Simulation summary

[r²SCAN+rVV10] H-terminated Si(110) (apart from the reaction site), band of the antisymmetric B-H stretch of BH2 bonded to two Ge (one mode per cell) at the reacting site after the step B2H6(g) → BH3* + BH3(g) (at two bonded surface atoms (bare Ge and bare Ge)), 1.3 nm² surface cell (remark: the product may have lower forms): average length of the bonds undergoing the stretching vibration = 1.192 Å, Cartesian IFC between the bonded atoms in the bond direction = 22.0 eV/Å²
[r²SCAN on HSE06 geometries] hafnon (hafnium silicate), pair made of a substitutional Al impurity at the Si site and a substitutional N impurity at the O site, charge +3, spin 1/2, about C1 symmetry, nucleus: Hf with 8 O at 2.00 to 2.41 Å, 3.29 Å from the atom with the most spin (remark: the isotropic part lacks core polarization): isotropic hyperfine coupling constant of ¹⁷⁷Hf = 22.7 MHz, ¹⁷⁷Hf anisotropic hyperfine parameter b (A∥ = a + 2b) = 3.06 MHz
[HSE06 on r²SCAN geometries] amorphous In-Ga-Zn oxide (In:Ga:Zn = 5:1:6), O atom (bonded to 3 In and 1 Zn; 2.64 Å from the defect) at interstitial H (charge +1; as a hydroxyl; nearest metals In at 2.6 Å, Zn at 2.7 Å, In at 2.8 Å, In at 2.8 Å and Ga at 2.9 Å) (remark: such values missed their lab check; a learned potential made the glass): nuclear quadrupole coupling constant C_Q of ¹⁷O = -3.63 MHz
[optB88-vdW//rev-vdW-DF2] reaction Ti(N(CH3)2)2Cl2* → Ti(N(CH3)2)2Cl* + Cl* on Si-terminated C54-TiSi2(111) precovered with 13.9 H per nm², supercell area of 1.36 nm² (remark: the same calculation in rev-vdW-DF2 missed its lab check on clean surfaces' barriers; the surface itself rearranges; may include a further rebuilding of the surface): forward barrier Ea,fwd, referenced to the adsorbed reactant = 0.98 eV
[BEEF-vdW + harmonic transition-state theory on rescaled rev-vdW-DF2 geometries and vibrations] migration of the H atom deeper into NiAl at its Al-terminated (100) surface, hydrogen coverage 1.5 nm⁻², from the most favorable site on the surface to the most favorable one at most 2.15 Å beneath it, neglecting quantum tunneling (remark: not checked against measurements): log₁₀[k(200 °C)/s⁻¹] = -3.6, log₁₀[k(300 °C)/s⁻¹] = -0.8, log₁₀[k(400 °C)/s⁻¹] = 1.3
[HSE06-D3//r²SCAN+rVV10] CH4 adsorbed on monolayer MoSe2 (freestanding), coverage 0.66 × 10¹⁴ cm⁻², molecular state (remark: not checked against measurements): adsorbate binding energy Eb (more negative = stronger binding) = -0.18 eV
[HSE06 on r²SCAN geometries] amorphous In-Ga mixed oxide with a molar In-to-Ga ratio of 1:1, O atom (bonded to 3 In and 1 Ga; 2.46 Å from the defect) at an O vacancy holding one H (charge -1; as H on metal; the missing O was bonded to 1 In and 2 Ga; nearest metals Ga at 1.6 Å, Ga at 1.6 Å, In at 2.3 Å, In at 3.4 Å and Ga at 3.6 Å) (remark: such values missed their lab check; a learned potential made the glass; metals trap two of the electrons, and in HSE06 such forms are almost never as stable as charge +1): nuclear quadrupole coupling constant C_Q of ¹⁷O = -3.22 MHz
[r²SCAN+rVV10] free-standing (010) slab of polar orthorhombic (Pca21) HfO2 with 6 cation layers, polar axis along c, 2×1 cell, no passivation, 2 Hf replaced by Y with 1 vacant O site(s) per 53 Å² cell, dopants in the middle layers (remark: not checked against measurements; includes the doped film's leaving its phase): solution energy with chemical potentials set by bixbyite-type Y2O3 and m-HfO2 = -0.465 eV per Y
[harmonic transition-state theory on RPBE//rev-vdW-DF2] Al(CH3)3* → Al(CH3)2* + CH3* elementary step on rhodium (111) with 1.9 acac ligands per square nanometre, 1.57 nm² cell, acac: acetylacetonate (remark: an adsorbed state may be short-lived; may be too fast, as any rise to the separated fragments isn't counted): log₁₀ of the forward rate constant kf (s⁻¹) at 200 °C = 12.2, log₁₀ of the forward rate constant kf (s⁻¹) at 300 °C = 12.3, log₁₀ of the forward rate constant kf (s⁻¹) at 400 °C = 12.4
[r²SCAN + T-matrix and Boltzmann transport] ZnInGaO4 (space group R3m), Ce on Zn's site, ordered model, charge +2, no free-carrier scattering, 1e20 defects/cm³ (remark: this method missed its lab check on dopants that give free carriers; the defect's scattering is probably a little low; the real, disordered material conducts heat much less well): in-plane (⊥ c) lattice thermal conductivity at 300 K = 15.8 W/(m K), lattice contribution to the thermal conductivity in the c direction at 300 K = 10.3 W/(m K)
[PBEsol on r²SCAN geometries] RuSi (space group Pm-3m), Hf migration by the vacancy mechanism, on Ru's site, paired with a vacancy of Ru (remark: not checked against measurements; may not be converged with the cell's size): impurity–vacancy binding energy (positive if attractive) = 0.27 eV
[rev-vdW-DF2] the reaction Ir(Me-amd)(CO)* → Ir(Me-amd)* + CO* on Si-terminated IrSi(011) (axes b < a < c) precovered with 15.3 Si per nm², 1.57 nm² cell, Me-amd: N,N'-dimethylacetamidinate (remark: the surface itself rearranges; the layer is metastable): Ir–C distance in the transition state, breaking bond = 2.80 Å, magnitude of the imaginary vibrational wavenumber at the saddle point, slab kept rigid = 93 cm^-1, net Bader charge of the adsorbate at the transition state = -2.08 e, ZPE(TS) − ZPE(reactant state) = -0.06 eV
[r2SCAN] In-Ga-Zn oxide (amorphous, 5:1:3 metal atomic ratio), 17 O atoms (those within 4 Å of the defect) at an O vacancy with one H 2.5 Å away (charge -1; as H on metal; the missing O was bonded to 2 In, 1 Ga and 1 Zn; the metals nearest to the vacant site are In at 1.8 Å, In at 1.9 Å, In at 2.7 Å, In at 3.3 Å and Ga at 3.6 Å) (remark: not checked against measurements; a learned potential made the glass; it may ionize in a larger cell; metals trap two of the electrons, and in HSE06 such forms are almost never as stable as charge +1; without the cell's charged background, about 0.2 eV higher per unit of positive charge): initial-state ⟨EB(defect) − EB(no defect)⟩ for the O 1s level of the same atoms = -0.11 eV
[r2SCAN] In-Ga-Zn oxide (amorphous, 1:4:1 metal atomic ratio), O atom (bonded to 1 In, 1 Ga and 1 Zn; 3.51 Å from the defect) at an O vacancy holding one H (charge -1; as H on metal; the missing O was bonded to 1 In and 2 Ga; nearest metals In at 1.8 Å, Ga at 1.8 Å, Ga at 2.4 Å, Ga at 3.2 Å and Ga at 3.3 Å) (remark: not checked against measurements; a learned potential made the glass; metals trap two of the electrons, and in HSE06 such forms are almost never as stable as charge +1; without the cell's charged background, about 0.2 eV higher per unit of positive charge; with the core hole its sign may differ): initial-state O 1s core-level binding energy shift relative to the O average in the defect-free film = -0.30 eV, initial-state contribution to the O 1s binding energy shift, referenced to the same atom with no defect present = 0.13 eV
[RPBE on r²SCAN geometries] tungsten mononitride (space group Pm-3m), substitutional Be impurity at the N site, Δμi ≤ 0 and vacancy E_f ≥ 0 as the only bounds on the rich limits, no limits from other compounds (remark: not checked against measurements): heat of solution of bulk beryllium at the W-rich limit = 1.03 eV, heat of solution of bulk beryllium at the N-rich limit = 1.50 eV
[HSE06 ΔSCF on r²SCAN+rVV10 geometries] amorphous SiO2 slab with 2.1 –OSiMe3/nm² and 2.1 OH/nm² on its surface, C atom (in C11H20O2; bonded to H and 2 C) of reacted 2,2,6,6-tetramethyl-3,5-heptanedione (enol) (turned into C12H23O2 (with CH3 from the slab, on Si)), adsorbed at an areal density of 0.69/nm² (remark: not checked against measurements; one small patch, and a learned potential made the glass; the surface is metastable, as it has a lower form; other products may be lower): core-level C 1s binding-energy shift (relative to C bonded to H and 2 C in gaseous Hthd) = -1.28 eV
[harmonic transition-state theory on optB88-vdW//rev-vdW-DF2] SiBrI2* → SiI2* + Br* step on ZrSi2(021) with Si termination and axes c < a < b (remark: the same calculation in rev-vdW-DF2 missed its lab check on barriers): log₁₀ of the forward rate constant kf (s⁻¹) at 200 °C = 8.1, log₁₀ of the forward rate constant kf (s⁻¹) at 300 °C = 8.9, log₁₀ of the forward rate constant kf (s⁻¹) at 400 °C = 9.5, log10(k_rev/s⁻¹) at 300 °C, per site at unit coverages = 2.2
[HSE06 on r²SCAN+rVV10 geometries] wurtzite AlN alloyed with Be and Ti at 12.5% and 12.5% of the cation sites, respectively, zero stress, single Al36Be6Ti6N48 SQS, lowest-energy unconstrained switching path found, 48 f.u. reversed: calculated Eg (at the transition state) = 2.68 eV
[harmonic transition-state theory on rev-vdW-DF2] reaction Ir(C2H4)2(Cp)* → Ir(C2H4)(Cp)* + C2H4* on Ir(111) precovered with 1.2 (Cp) per nm², supercell area of 1.61 nm² (remark: this method missed its lab check on clean surfaces' barriers; no saddle was found on the path; may be too fast, as any rise to the separated fragments isn't counted): log₁₀ of the forward rate constant kf (s⁻¹) at 200 °C = 0.4, log₁₀ of the forward rate constant kf (s⁻¹) at 300 °C = 3.2, log₁₀ of the forward rate constant kf (s⁻¹) at 400 °C = 5.2, log10 of the reactive sticking coefficient at 300 °C, neglecting site blocking by the layer = -7.3
[ωB97M-V/SMD//B3LYP-D4] intermediate in the aqueous cleavage of the Si-C bond of Si(OH)-CH2 at a corner of the cage Si4(CH2)6, whose other corners bear H (a cluster model of SiC) by acid hydrolysis with H3O⁺, 3 further explicit waters, etchant at 1 mol/L, dissociative path; at this point: with the bond broken and nothing in its place: q_IAO(central Si) = 1.59 e, IAO charge on the leaving C = -0.87 e
[ωB97X-D3(BJ)] the reactant complex of the gas-phase ligand exchange PtH3F3 + BH3 → PtH4F2 + BH2F, triplet: distance between the B and F atoms that become bonded in the reaction = 1.38 Å, Mayer bond order of the new B–F bond made by the reaction = 0.91
[r²SCAN+rVV10] fluorinated monoclinic HfO2(-111), with 18.3 F per nm², etch step HBr(g) → Br (on 1 Hf) + H (on 1 O), with the surface's Hf-F and Hf-F formed, and O-Hf and Hf-F parted (HBr splitting its H-Br bond, starting over Hf and O), 1.31 nm² cell (remark: the saddle covers only a later part of the step; the surface is metastable, as it has a lower form): zero-point correction to the activation barrier from the adsorbed state = -0.04 eV, ΔZPE‡ (separated reactants → TS) = 0.00 eV
[HSE06//r²SCAN+rVV10] rutile-type SnO2(110) with an adsorbed coverage of 14.0 H per nm² on the initially bare surface, 1.29 nm² supercell (remark: a rebuilt layer, which a real surface needn't reach; electrons probably enter the slab's conduction band, so it's sensitive to the cell and method; sensitive to the slab's thickness): change in vacuum level on surface modification, aligned to the potential in the slab interior = -2.12 eV
[HSE06] sapphire (alumina), pair made of a substitutional Zn impurity at the Al site and an O vacancy defect, charge 0, spin 1/2, about C1 symmetry, nucleus: Al with 5 O at 1.80 to 1.96 Å, 3.33 Å from the atom with the most spin: ²⁷Al quadrupolar coupling constant = 5.01 MHz, nuclear quadrupole coupling asymmetry η = 0.34, ∫(ρ↑ − ρ↓) dV over the atom's Voronoi cell = 0.105 electrons, integrated s spin density inside the atomic PAW sphere = 0.004 electrons, l = 1 component of the spin population in the atom's PAW sphere = 0.010 electrons, atomic d spin population ρd (PAW sphere) = 0.008 electrons
[HSE06] h-BN (space group P63/mmc), O on N's site next to O on N's site, at the measured lattice, charge -1, spin 1/2, about C1 symmetry, nucleus: O with 2 B at 1.40 to 1.41 Å, part of the defect, 1.41 Å from the atom with the most spin: ¹⁷O isotropic hyperfine coupling constant = -12.8 MHz, uniaxial hyperfine constant b of the oxygen-17 nucleus (A∥ = a + 2b) = -14.5 MHz, ¹⁷O quadrupolar coupling constant CQ = 6.32 MHz, nuclear quadrupole coupling asymmetry η = 0.40, ∫(ρ↑ − ρ↓) dV over the atom's Voronoi cell = 0.077 electrons, integrated s spin density inside the atomic PAW sphere = 0.002 electrons
[r²SCAN on HSE06 geometries] 4H-SiC (space group P63mc), vanadium (V, which isn't a vacancy) on Si's site next to a vacancy of C, 4H polytype, charge 0, spin 1/2, on the hexagonal site of C and the hexagonal site of Si, about Cs symmetry, nucleus: C with 4 Si at 1.87 to 1.89 Å, 3.46 Å from the atom with the most spin, mean of 2 alike (remark: in a test radical the isotropic part was over 25% off the all-electron value): A_iso(¹³C) = -12.2 MHz, ¹³C anisotropic hyperfine parameter b (A∥ = a + 2b) = -1.32 MHz
[DD-PBE0 on HSE06 geometries] m-zirconia, pair made of a substitutional Mg impurity at the Zr site and a substitutional Y impurity at the Zr site, defect charge 0, electron spin 1/2, point symmetry ~C1: summed spin population Σρ(Mg) = 0.00 electrons, summed spin population Σρ(O) = 1.01 electrons, summed spin population Σρ(Y) = 0.00 electrons, summed spin population Σρ(Zr) = -0.01 electrons
[RPBE on r²SCAN geometries] an extra Ga atom in amorphous NbN, relaxed from the largest voids, mean over sites (remark: the same calculation in r2SCAN missed its lab check; a learned potential made the glass; other atoms move most in some hops; single hops understate the barrier to diffusion): single-hop diffusion barrier, easiest hop = 1.90 eV
[binary-encounter-Bethe (BEB) theory on G0W0 levels//ωB97X-D3(BJ)] gaseous MnCl(CO)2, name: dicarbonylchloromanganese (remark: not checked against measurements): total electron impact ionisation cross-section at 50 eV = 12.1 Å², total electron impact ionisation cross-section at 70 eV = 13.1 Å², total electron impact ionisation cross-section at 100 eV = 13.2 Å², total electron impact ionisation cross-section at 200 eV = 11.2 Å², total electron impact ionisation cross-section at 500 eV = 6.99 Å², total electron impact ionisation cross-section at 1000 eV = 4.36 Å²
[PBEsol on r²SCAN geometries] interstitial Pt in amorphous Si3N4, ground-state site in each structural model, averaged over models (remark: not checked against measurements; a learned potential made the glass; the guest binds to a flaw of the glass in some cells; charge or spin leaves the guest in some cells): charge-state transition level (0/1-) referenced to the VBM = 2.15 eV
[rev-vdW-DF2] elementary step SiH2Cl2* → SiH2Cl* + Cl* on CoSi(100) (Co/Si termination) precovered with 1.9 cyclopentadienyl (Cp) per nm², supercell area of 1.56 nm² (remark: this method missed its lab check on clean surfaces' barriers; the barrier may be too high, as the path starts above the reactants' lowest state; the clean surface's value is doubtful; the clean surface's cell may differ in width): ΔΔE_TS (covered − clean, each vs. gas phase) = -0.14 eV
[HSE06] aluminum nitride, substitutional Co impurity at the Al site, charge -1, spin 3/2, about C3v symmetry, nucleus: Al with 4 N at 1.84 to 1.91 Å, 3.11 Å from the atom with the most spin, mean of 6 alike: ²⁷Al quadrupolar coupling constant = -4.67 MHz, nuclear quadrupole coupling asymmetry η = 0.38, ∫(ρ↑ − ρ↓) dV over the atom's Voronoi cell = 0.006 electrons, atomic d spin population ρd (PAW sphere) = 0.002 electrons